| compound | space group | theory | volume [Å³/atom] |
|---|---|---|---|
| Ca₃Pt₄Y₃ | Amm2 | r2SCAN | 24.0 |